Calculated properties

Calculations on CoCp(CO)2 adsorbed on bare amorphous InGaZnO4 (intact molecule, surface coverage 0.86 nm^-2) with r²SCAN+rVV10 (remark: one small patch, and a learned potential made the glass; a bond of the surface opens) yield a surface distortion energy of 3.86 eV, an E(adsorbate in adsorbed geometry) − E(relaxed free adsorbate) of 2.12 eV, an interaction energy of adsorbate and substrate frozen in their adsorbed geometries of -8.40 eV and a non-local van der Waals contribution to the adsorption energy of -0.63 eV.